Calculated properties

## Zn impurity in GaN
VASP (PBE+U) results
hole capture barrier: 0.0383 eV
log10 hole capture coefficient: -4.74 cm³/s